With DFT-PBEsol, we obtain for HfNbTi2O8 [Pmmm] an atomic volume of 11.2 A^3/atom.
Calculations on cubic CsHgCl3 [#221] with DFT (LDA) yield an E_f of -1.42 eV per atom.
With DFT-PBEsol, we obtain for BaGe [Cmcm] (-2% uniaxial strain along [001]) a maximum first-shell bond length around germanium of 2.593 Å and a mean lateral strain ε_lat of 0.413 %.
Calculations on Hf2SnSiO8 [#119] with DFT-PBE (remark: without LO-TO splitting) yield a highest Γ-point phonon frequency of 913 cm^-1.